Calculated properties

- gaseous NbF5(py)⁻, doublet, anion of: pentafluoro(pyridine)niobium: ωB97X-D3(BJ) shortest centre–ligand Nb–F bond distance 1.922 Å, longest center-to-ligand Nb–F distance 2.009 Å, Nb-N internuclear distance 2.337 Å, smallest fluorine–niobium–fluorine angle 89 degrees, θ_max(F–Nb–F) 173 degrees, smallest angle between Nb–F and Nb–N bonds at the same Nb atom 80 degrees